Calculated properties

rhombohedral AgCSO3F3 (R-3), carriers: electrons by HSE (remark: or more) → HSE06 electron effective mass along the heaviest direction 50 m_0
Ba2TiSi2O8 (P4bm) by HSE (remark: or more) → HSE06 electron effective mass along the heaviest direction 50 m_0